Simulation summary

DFT (PBEsol) gives monoclinic FeSeS in P2/m (1 + 1 superlattice) a mean bond length at the Se site for 4-fold coordination of 2.333 Å and a mean bond length at the S site for 4-fold coordination of 2.314 Å.